Simulation summary

compound  case  functional  remark  result
cyclo[C(CHC)CCHCHCH](ads) → CCHCHCHCCHC(ads) on Rh(211)  -  harmonic transition-state theory on r²SCAN+rVV10//rev-vdW-DF2  the same calculation in rev-vdW-DF2 missed its lab check on barriers; the slab's lower magnetic state isn't used  log₁₀ of the forward rate constant k<sub>f</sub> (s⁻¹) at 200 °C 2.7; log₁₀ of the forward rate constant k<sub>f</sub> (s⁻¹) at 300 °C 4.6; log₁₀ of the forward rate constant k<sub>f</sub> (s⁻¹) at 400 °C 5.9; log10 of the reverse rate constant in s⁻¹ at 300 °C 2.5
reaction RuCp2* + O* → Ru(cyclo[CCHCHCHCH])(Cp)* + OH* on Ru(0001) precovered with 10.1 O per nm²  supercell area of 1.59 nm²  harmonic transition-state theory on RPBE//rev-vdW-DF2  includes a transfer of charge that depends on the cell, and is probably overstated; may be too fast, as any rise to the separated fragments isn't counted  log₁₀(k<sub>1</sub>/s⁻¹), forward step, per site with θ = 1 for each adsorbed reactant, T = 200 °C -12.9; log₁₀(k<sub>1</sub>/s⁻¹), forward step, per site with θ = 1 for each adsorbed reactant, T = 300 °C -8.6; log₁₀(k<sub>1</sub>/s⁻¹), forward step, per site with θ = 1 for each adsorbed reactant, T = 400 °C -5.6
reaction Al(CH3)(Cp)* → Al(CH3)* + (Cp)* on Al-terminated RuAl(100)  -  harmonic transition-state theory on rev-vdW-DF2  this method missed its lab check on barriers  log₁₀ of the forward rate constant k<sub>f</sub> (s⁻¹) at 200 °C 8.1; log₁₀ of the forward rate constant k<sub>f</sub> (s⁻¹) at 300 °C 9.2; log₁₀ of the forward rate constant k<sub>f</sub> (s⁻¹) at 400 °C 9.9; log10 of the reverse reaction rate per site in s⁻¹ at unit coverages and 300 °C 10.9
the reaction PF2* → PF* + F* on Mo(110)  -  harmonic transition-state theory on r²SCAN+rVV10//rev-vdW-DF2  the same calculation in rev-vdW-DF2 missed its lab check on barriers  log₁₀ of the forward rate constant k<sub>f</sub> (s⁻¹) at 200 °C 12.1; log₁₀ of the forward rate constant k<sub>f</sub> (s⁻¹) at 300 °C 12.1; log₁₀ of the forward rate constant k<sub>f</sub> (s⁻¹) at 400 °C 12.2; log10 of the reverse reaction rate per site in s⁻¹ at unit coverages and 300 °C -0.4